First-principles data

crystal; case; functional; remark; segregation energy from its most stable site in bulk Ru (negative if bound) (most stable site) [eV]
Al at the (112̄1)[11̄00] symmetric tilt boundary in hexagonal close-packed Ru; with 1.19 solute atoms per square nanometre; RPBE; the same calculation in r2SCAN missed its lab check; -0.53